Calculated properties

r2SCAN+rVV10 gives BaScIrO6 (space group P312) a ΔH$_{f}$ of -2.11 eV atom⁻¹.
hybrid DFT (HSE06) predicts that a neutral Sn vacancy (site 2 of 2) in MgSnSb (space group P1) (24-atom cell, from the pure elements) (remark: doubtful: it includes the strain energy of another functional's geometry) has an E$_{form}$ of 1.70 eV.
DFT (PBEsol) predicts that the U$_{2}$Rh$_{2}$In (100) surface (space group P4/mbm) (7.5 Å film) has a surface energy per unit area of 1.80 J m⁻².
hybrid DFT (HSE06) predicts that the K2PtCl6-type K$_{2}$TiCl$_{6}$ (111) surface (16.9 Å film) has a computed electronic band gap of 3.58 eV.
DFT-LDA gives Be$_{2}$Hf (space group P6/mmm) a density of electronic states g(E) within roughly 0.2 eV on either side of the Fermi level of 0.556 states/eV per atom and a mean Fermi velocity ⟨v$_{F}$⟩ of 4.774 10⁵ m/s.
hybrid DFT (HSE06) gives the K$_{2}$ZrF$_{6}$ (010) surface (space group C2/c) (11.4 Å film) a surface energy per unit area of 0.29 J m⁻².
DFT (r2SCAN) predicts that MnFe$_{4}$ (space group Fmmm) has a net magnetic moment μ of 2.03 μB per atom.
DFT (r2SCAN) predicts that the SrLa$_{5}$Ag$_{6}$ (100) surface (space group Cmmm) (8.0 Å film) has a density of electronic states g(E) within roughly 0.2 eV on either side of the Fermi level of 0.956 states/eV per atom.